DFT results

## tetragonal WSi$_2$ [I4/mmm], freestanding 1.14-nm-thick (110)-oriented thin film, 5-atomic-layer slab, ordered N adsorption on the top side at a coverage of 5.6 × 10¹⁴ atoms/cm², conduction along [1$\bar{1}$0] at 300 K
RPBE on rescaled r2SCAN geometries results
remark: not checked against measurements
Sharvin conductance per unit width: 6.71 G₀/nm
ballistic conductance per unit cross-sectional area: 0.453 ×10¹⁵ S/m²
ratio of ballistic conductance per cross-sectional area to that of the bulk: 3.41
σ/σ$_{bulk}$ (same constant τ): 1.39
ballistic conductance relative to the clean film along the same crystal direction: 1.04

## cubic Au [Fm$\bar{3}$m], freestanding 0.71-nm-thick (111)-oriented thin film, 3-atomic-layer slab, ordered H adsorption on the top side at a coverage of 6.8 × 10¹⁴ atoms/cm², conduction along [10$\bar{1}$] at 300 K
PBEsol + non-self-consistent spin-orbit coupling on rescaled r2SCAN geometries results
remark: not checked against measurements
ballistic conductance per unit width for a Fermi level shift of -0.2 eV: 6.36 G₀/nm
ballistic conductance per unit width for a Fermi level shift of -0.1 eV: 6.65 G₀/nm
ballistic conductance per unit width for a Fermi level shift of +0.1 eV: 6.27 G₀/nm
ballistic conductance per unit width for a Fermi level shift of +0.2 eV: 6.36 G₀/nm

## Pt2Si [I4/mmm], free-standing 1.22 nm thick (112) film, 6 atomic layers, 300 K, current along [1-10]
PBEsol + non-self-consistent spin-orbit coupling on rescaled r2SCAN geometries results
remark: not checked against measurements
ballistic conductance per unit width for a Fermi level shift of -0.2 eV: 6.62 G₀/nm
ballistic conductance per unit width for a Fermi level shift of -0.1 eV: 7.03 G₀/nm
ballistic conductance per unit width for a Fermi level shift of +0.1 eV: 5.03 G₀/nm
ballistic conductance per unit width for a Fermi level shift of +0.2 eV: 5.88 G₀/nm

## cubic AuAl$_2$ [Fm$\bar{3}$m], freestanding 0.42-nm-thick (110)-oriented thin film, 2 atomic layers thick, [1$\bar{1}$0] transport direction, T = 300 K
PBEsol + non-self-consistent spin-orbit coupling on rescaled r2SCAN geometries results
remark: not checked against measurements
Sharvin conductance per unit width: 3.14 G₀/nm
ballistic conductance per unit cross-sectional area: 0.574 ×10¹⁵ S/m²
ratio of ballistic conductance per cross-sectional area to that of the bulk: 0.862
σ/σ$_{bulk}$ (same constant τ): 0.704

## cubic TaN [Fm$\bar{3}$m], freestanding 0.66-nm-thick (100)-oriented thin film, 3 atomic layers thick, [001] transport direction, T = 300 K
PBEsol on rescaled r2SCAN geometries results
remark: not checked against measurements
ballistic conductance per unit width for a Fermi level shift of -0.2 eV: 11.6 G₀/nm
ballistic conductance per unit width for a Fermi level shift of -0.1 eV: 13.3 G₀/nm
ballistic conductance per unit width for a Fermi level shift of +0.1 eV: 14.1 G₀/nm
ballistic conductance per unit width for a Fermi level shift of +0.2 eV: 13.2 G₀/nm

## tetragonal CuAl$_2$ [I4/mcm], freestanding 0.99-nm-thick (110)-oriented thin film, 9 atomic layers, Al termination on both faces, as-cut d$_{12}$ = 1.35 Å to the subsurface Al layer, ordered Cl overlayer on the top face, coverage 4.9 atoms nm⁻², T = 300 K, I ∥ [1$\bar{1}$$\bar{1}$]
DFT (r2SCAN) results
remark: not checked against measurements
ballistic conductance per unit width for a Fermi level shift of -0.2 eV: 7.22 G₀/nm
ballistic conductance per unit width for a Fermi level shift of -0.1 eV: 7.24 G₀/nm
ballistic conductance per unit width for a Fermi level shift of +0.1 eV: 6.28 G₀/nm
ballistic conductance per unit width for a Fermi level shift of +0.2 eV: 5.97 G₀/nm

## cubic Al$_3$Sc [Pm$\bar{3}$m], freestanding 1.3-nm-thick (110)-oriented thin film, conduction along [1$\bar{1}$0] at 300 K, ordered array of 4.2 hydrogen adatoms per nm² on the upper face of 9 atomic layers ending in aluminum on both sides
DFT (r2SCAN) results
remark: not checked against measurements
ballistic conductance per unit width for a Fermi level shift of -0.2 eV: 7.79 G₀/nm
ballistic conductance per unit width for a Fermi level shift of -0.1 eV: 8.15 G₀/nm
ballistic conductance per unit width for a Fermi level shift of +0.1 eV: 7.43 G₀/nm
ballistic conductance per unit width for a Fermi level shift of +0.2 eV: 6.93 G₀/nm

## trigonal Pt$_2$Al$_3$ [P$\bar{3}$m1], freestanding 1.04-nm-thick (0001)-oriented thin film, atomic layers: 10, termination: Al on Pt (both faces), unrelaxed first interlayer spacing: 0.97 Å, temperature: 300 K, current direction: [11$\bar{2}$0]
PBEsol on rescaled r2SCAN geometries results
remark: not checked against measurements
ballistic conductance per unit width for a Fermi level shift of -0.2 eV: 7.12 G₀/nm
ballistic conductance per unit width for a Fermi level shift of -0.1 eV: 6.68 G₀/nm
ballistic conductance per unit width for a Fermi level shift of +0.1 eV: 5.59 G₀/nm
ballistic conductance per unit width for a Fermi level shift of +0.2 eV: 5.35 G₀/nm

## cubic Rh [Fm$\bar{3}$m], freestanding 3.08-nm-thick (111)-oriented thin film, 14-atomic-layer slab, ordered H adsorption on the top side at a coverage of 8 × 10¹⁴ atoms/cm², conduction along [10$\bar{1}$] at 300 K
RPBE on rescaled r2SCAN geometries results
remark: not checked against measurements; functionals differ widely on its moments
ballistic conductance per unit width for a Fermi level shift of -0.2 eV: 67.8 G₀/nm
ballistic conductance per unit width for a Fermi level shift of -0.1 eV: 67.2 G₀/nm
ballistic conductance per unit width for a Fermi level shift of +0.1 eV: 65.1 G₀/nm
ballistic conductance per unit width for a Fermi level shift of +0.2 eV: 65.6 G₀/nm

## tetragonal TaAs [I4$_1$md], freestanding 0.59-nm-thick (001)-oriented thin film, 4 atomic layers thick, inequivalent surfaces, Ta-terminated top covered by an ordered nitrogen overlayer at 8.4 atoms nm⁻², T = 300 K, current ∥ the less conductive in-plane ⟨100⟩ axis
DFT (r2SCAN) results
remark: not checked against measurements
ballistic conductance per unit width for a Fermi level shift of -0.2 eV: 4.52 G₀/nm
ballistic conductance per unit width for a Fermi level shift of -0.1 eV: 5.31 G₀/nm
ballistic conductance per unit width for a Fermi level shift of +0.1 eV: 3.71 G₀/nm
ballistic conductance per unit width for a Fermi level shift of +0.2 eV: 2.86 G₀/nm

## cubic Pt [Fm$\bar{3}$m], freestanding 1.13-nm-thick (111)-oriented thin film, 5-atomic-layer slab, ordered Cl adsorption on the top side at a coverage of 7.5 × 10¹⁴ atoms/cm², conduction along [10$\bar{1}$] at 300 K
r2SCAN on rescaled PBEsol geometries results
remark: not checked against measurements; the adsorbed atoms are so close that they probably repel and overlap
Sharvin conductance per unit width: 20.2 G₀/nm
ballistic conductance per unit cross-sectional area: 1.38 ×10¹⁵ S/m²
ratio of ballistic conductance per cross-sectional area to that of the bulk: 0.677
σ/σ$_{bulk}$ (same constant τ): 0.405
ballistic conductance relative to the clean film along the same crystal direction: 0.744

## MoP [P-6m2], free-standing 3.02 nm thick (0001) film, 19 atomic layers, both faces Mo-terminated, with 5.5 H atoms/nm² adsorbed in an ordered layer on the top face, 300 K, current along [1-100]
RPBE on rescaled r2SCAN geometries results
remark: not checked against measurements
ballistic conductance per unit width for a Fermi level shift of -0.2 eV: 22.1 G₀/nm
ballistic conductance per unit width for a Fermi level shift of -0.1 eV: 22.1 G₀/nm
ballistic conductance per unit width for a Fermi level shift of +0.1 eV: 21.4 G₀/nm
ballistic conductance per unit width for a Fermi level shift of +0.2 eV: 20.7 G₀/nm

## trigonal Pd$_2$Al$_3$ [P$\bar{3}$m1], freestanding 2.06-nm-thick (0001)-oriented thin film, atomic layers: 20, termination: Al on Pd (both faces), unrelaxed first interlayer spacing: 1.02 Å, temperature: 300 K, current direction: [1$\bar{1}$00]
PBEsol on rescaled r2SCAN geometries results
remark: not checked against measurements
ballistic conductance per unit width for a Fermi level shift of -0.2 eV: 15.0 G₀/nm
ballistic conductance per unit width for a Fermi level shift of -0.1 eV: 14.2 G₀/nm
ballistic conductance per unit width for a Fermi level shift of +0.1 eV: 13.9 G₀/nm
ballistic conductance per unit width for a Fermi level shift of +0.2 eV: 14.0 G₀/nm

## orthorhombic TiSi$_2$ [Cmcm], freestanding 4.28-nm-thick (010)-oriented thin film, atomic layers: 31, termination: Si on Ti (both faces), unrelaxed first interlayer spacing: 1.99 Å, temperature: 300 K, current direction: [100]
RPBE on rescaled r2SCAN geometries results
remark: not checked against measurements
ballistic conductance per unit width for a Fermi level shift of -0.2 eV: 23.6 G₀/nm
ballistic conductance per unit width for a Fermi level shift of -0.1 eV: 22.5 G₀/nm
ballistic conductance per unit width for a Fermi level shift of +0.1 eV: 18.9 G₀/nm
ballistic conductance per unit width for a Fermi level shift of +0.2 eV: 19.2 G₀/nm

## hexagonal Re [P6$_3$/mmc], freestanding 0.48-nm-thick (10$\bar{1}$0)-oriented thin film, conduction along [1$\bar{2}$10] at 300 K, 4 layers of atoms, each face ending in Re and cut 0.80 Å above the layer beneath
PBEsol + non-self-consistent spin-orbit coupling on rescaled r2SCAN geometries results
remark: not checked against measurements
ballistic conductance per unit width for a Fermi level shift of -0.2 eV: 7.77 G₀/nm
ballistic conductance per unit width for a Fermi level shift of -0.1 eV: 7.53 G₀/nm
ballistic conductance per unit width for a Fermi level shift of +0.1 eV: 8.05 G₀/nm
ballistic conductance per unit width for a Fermi level shift of +0.2 eV: 8.50 G₀/nm

## orthorhombic RhSi [Pnma], freestanding 1.28-nm-thick (001)-oriented thin film, atomic layers: 16, termination: Si on Rh (both faces), unrelaxed first interlayer spacing: 0.93 Å, temperature: 300 K, current direction: [010]
PBEsol on rescaled r2SCAN geometries results
remark: not checked against measurements
ballistic conductance per unit width for a Fermi level shift of -0.2 eV: 6.55 G₀/nm
ballistic conductance per unit width for a Fermi level shift of -0.1 eV: 6.93 G₀/nm
ballistic conductance per unit width for a Fermi level shift of +0.1 eV: 10.2 G₀/nm
ballistic conductance per unit width for a Fermi level shift of +0.2 eV: 11.3 G₀/nm

## orthorhombic Ni$_2$Si [Pnma], freestanding 0.74-nm-thick (010)-oriented thin film, 4 atomic layers thick, [001] transport direction, T = 300 K
PBEsol on rescaled r2SCAN geometries results
remark: not checked against measurements
ballistic conductance per unit width for a Fermi level shift of -0.2 eV: 4.69 G₀/nm
ballistic conductance per unit width for a Fermi level shift of -0.1 eV: 4.77 G₀/nm
ballistic conductance per unit width for a Fermi level shift of +0.1 eV: 6.77 G₀/nm
ballistic conductance per unit width for a Fermi level shift of +0.2 eV: 6.96 G₀/nm

## Os2Al3 [I4/mmm], free-standing 0.36 nm thick (101) film, 6 atomic layers, both faces Al-terminated and cut 0.59 Å above the next Al layer, 300 K, current along [1-1-1]
PBEsol on rescaled r2SCAN geometries results
remark: not checked against measurements
ballistic conductance per unit width for a Fermi level shift of -0.2 eV: 1.06 G₀/nm
ballistic conductance per unit width for a Fermi level shift of -0.1 eV: 1.09 G₀/nm
ballistic conductance per unit width for a Fermi level shift of +0.1 eV: 1.42 G₀/nm
ballistic conductance per unit width for a Fermi level shift of +0.2 eV: 1.06 G₀/nm

## tetragonal TaP [I4$_1$md], freestanding 2.85-nm-thick (001)-oriented thin film, thickness: 20 atomic layers, termination: asymmetric (Ta on top), temperature: 300 K, transport axis: in-plane <100> with the higher conductance
DFT (r2SCAN) results
remark: not checked against measurements; magnetic here, unlike the bulk, perhaps spuriously; functionals differ widely on its moments
ballistic conductance per unit width for a Fermi level shift of -0.2 eV: 12.7 G₀/nm
ballistic conductance per unit width for a Fermi level shift of -0.1 eV: 10.9 G₀/nm
ballistic conductance per unit width for a Fermi level shift of +0.1 eV: 6.50 G₀/nm
ballistic conductance per unit width for a Fermi level shift of +0.2 eV: 6.19 G₀/nm

## cubic CoSi [P2$_1$3], freestanding 0.76-nm-thick (111)-oriented thin film, 12 atomic layers, inequivalent faces, top face Co-terminated and cut 0.71 Å above the next Si layer, ordered F overlayer of 3 atoms/nm² on the top face, T = 300 K, transport along [10$\bar{1}$]
RPBE on rescaled r2SCAN geometries results
remark: not checked against measurements; functionals differ widely on its moments
ballistic conductance per unit width for a Fermi level shift of -0.2 eV: 1.65 G₀/nm
ballistic conductance per unit width for a Fermi level shift of -0.1 eV: 1.77 G₀/nm
ballistic conductance per unit width for a Fermi level shift of +0.1 eV: 3.38 G₀/nm
ballistic conductance per unit width for a Fermi level shift of +0.2 eV: 2.50 G₀/nm

## trigonal Cu$_2$Al$_3$ [P$\bar{3}$m1], freestanding 0.61-nm-thick (11$\bar{2}$0)-oriented thin film, 3 atomic layers thick, [0001] transport direction, T = 300 K
DFT (r2SCAN) results
remark: not checked against measurements
Sharvin conductance per unit width: 4.40 G₀/nm
ballistic conductance per unit cross-sectional area: 0.555 ×10¹⁵ S/m²
ratio of ballistic conductance per cross-sectional area to that of the bulk: 1.04
σ/σ$_{bulk}$ (same constant τ): 0.881

## trigonal Ta$_2$N [P$\bar{3}$m1], freestanding 1.87-nm-thick (01$\bar{1}$1)-oriented thin film, atomic layers: 24, termination: Ta on N (both faces), unrelaxed first interlayer spacing: 0.18 Å, temperature: 300 K, current direction: [2$\bar{1}$$\bar{1}$0]
PBEsol on rescaled r2SCAN geometries results
remark: not checked against measurements
Sharvin conductance per unit width: 14.9 G₀/nm
ballistic conductance per unit cross-sectional area: 0.618 ×10¹⁵ S/m²
ratio of ballistic conductance per cross-sectional area to that of the bulk: 0.894
σ/σ$_{bulk}$ (same constant τ): 0.593

## tetragonal Ta$_2$Si [I4/mcm], freestanding 0.73-nm-thick (110)-oriented thin film, atomic layers: 7, termination: Ta on Si (both faces), unrelaxed first interlayer spacing: 0.75 Å, temperature: 300 K, current direction: [001]
PBEsol + non-self-consistent spin-orbit coupling on rescaled r2SCAN geometries results
remark: not checked against measurements
ballistic conductance per unit width for a Fermi level shift of -0.2 eV: 4.77 G₀/nm
ballistic conductance per unit width for a Fermi level shift of -0.1 eV: 4.54 G₀/nm
ballistic conductance per unit width for a Fermi level shift of +0.1 eV: 5.80 G₀/nm
ballistic conductance per unit width for a Fermi level shift of +0.2 eV: 6.06 G₀/nm

## tetragonal TiAl [P4/mmm], freestanding 2.31-nm-thick (111)-oriented thin film, 10-atomic-layer film at 300 K, current flow parallel to [11$\bar{2}$], indexed in the four-atom cell setting
DFT (r2SCAN) results
remark: not checked against measurements; a lower magnetic state may have been missed; magnetic here, unlike the bulk, perhaps spuriously; functionals differ widely on its moments
ballistic conductance per unit width for a Fermi level shift of -0.2 eV: 13.5 G₀/nm
ballistic conductance per unit width for a Fermi level shift of -0.1 eV: 14.1 G₀/nm
ballistic conductance per unit width for a Fermi level shift of +0.1 eV: 14.5 G₀/nm
ballistic conductance per unit width for a Fermi level shift of +0.2 eV: 14.6 G₀/nm

## cubic HfN [Fm$\bar{3}$m], freestanding 0.23-nm-thick (100)-oriented thin film, 1 monolayer, 300 K, transport along [001]
PBEsol + non-self-consistent spin-orbit coupling on rescaled r2SCAN geometries results
remark: not checked against measurements; functionals differ widely on its moments
ballistic conductance per unit width for a Fermi level shift of -0.2 eV: 2.98 G₀/nm
ballistic conductance per unit width for a Fermi level shift of -0.1 eV: 3.48 G₀/nm
ballistic conductance per unit width for a Fermi level shift of +0.1 eV: 4.63 G₀/nm
ballistic conductance per unit width for a Fermi level shift of +0.2 eV: 5.07 G₀/nm

## tetragonal Al$_3$Zr [I4/mmm], freestanding 1.22-nm-thick (101)-oriented thin film, D0₂₃ structure, symmetric Al-terminated slab of 25 layers, cut 0.49 Å above the next Al atomic plane, T = 300 K, transport direction [010]
RPBE on rescaled r2SCAN geometries results
remark: not checked against measurements
ballistic conductance per unit width for a Fermi level shift of -0.2 eV: 6.84 G₀/nm
ballistic conductance per unit width for a Fermi level shift of -0.1 eV: 7.08 G₀/nm
ballistic conductance per unit width for a Fermi level shift of +0.1 eV: 5.23 G₀/nm
ballistic conductance per unit width for a Fermi level shift of +0.2 eV: 5.00 G₀/nm

## cubic TaC [Fm$\bar{3}$m], freestanding 2.97-nm-thick (111)-oriented thin film, 23 atomic planes, both outermost planes Ta, [1$\bar{2}$1] transport at 300 K
PBEsol + non-self-consistent spin-orbit coupling on rescaled r2SCAN geometries results
remark: not checked against measurements
ballistic conductance per unit width for a Fermi level shift of -0.2 eV: 22.1 G₀/nm
ballistic conductance per unit width for a Fermi level shift of -0.1 eV: 21.7 G₀/nm
ballistic conductance per unit width for a Fermi level shift of +0.1 eV: 19.7 G₀/nm
ballistic conductance per unit width for a Fermi level shift of +0.2 eV: 22.7 G₀/nm

## cubic Al$_2$Sc [Fd$\bar{3}$m], freestanding 1.83-nm-thick (100)-oriented thin film, 19 atomic layers, Al-terminated on both faces, 300 K, current along the more conductive in-plane <110> axis
PBEsol on rescaled r2SCAN geometries results
remark: not checked against measurements
Sharvin conductance per unit width: 8.66 G₀/nm
ballistic conductance per unit cross-sectional area: 0.369 ×10¹⁵ S/m²
ratio of ballistic conductance per cross-sectional area to that of the bulk: 0.677
σ/σ$_{bulk}$ (same constant τ): 0.473

## cubic Nb [Im$\bar{3}$m], freestanding 0.7-nm-thick (110)-oriented thin film, 3-atomic-layer slab, ordered O adsorption on the top side at a coverage of 6.4 × 10¹⁴ atoms/cm², conduction along [1$\bar{1}$$\bar{1}$] at 300 K
PBEsol on rescaled r2SCAN geometries results
remark: not checked against measurements
ballistic conductance per unit width for a Fermi level shift of -0.2 eV: 8.24 G₀/nm
ballistic conductance per unit width for a Fermi level shift of -0.1 eV: 8.78 G₀/nm
ballistic conductance per unit width for a Fermi level shift of +0.1 eV: 8.48 G₀/nm
ballistic conductance per unit width for a Fermi level shift of +0.2 eV: 8.24 G₀/nm

## Mo3Al [Pm-3n], free-standing 1.42 nm thick (100) film, 11 atomic layers, both faces Al/Mo-terminated, 300 K, current along the more conductive in-plane <100> axis
DFT (r2SCAN) results
remark: not checked against measurements
ballistic conductance per unit width for a Fermi level shift of -0.2 eV: 9.22 G₀/nm
ballistic conductance per unit width for a Fermi level shift of -0.1 eV: 10.1 G₀/nm
ballistic conductance per unit width for a Fermi level shift of +0.1 eV: 10.5 G₀/nm
ballistic conductance per unit width for a Fermi level shift of +0.2 eV: 11.3 G₀/nm

## tetragonal NbP [I4$_1$md], freestanding 0.67-nm-thick (100)-oriented thin film, 4-atomic-layer slab, ordered N adsorption on the top side at a coverage of 2.6 × 10¹⁴ atoms/cm², conduction along [001] at 300 K
PBEsol on rescaled r2SCAN geometries results
remark: not checked against measurements; functionals differ widely on its moments
Sharvin conductance per unit width: 2.42 G₀/nm
ballistic conductance per unit cross-sectional area: 0.282 ×10¹⁵ S/m²
ratio of ballistic conductance per cross-sectional area to that of the bulk: 10.5
σ/σ$_{bulk}$ (same constant τ): 5.99
ballistic conductance relative to the clean film along the same crystal direction: 1.03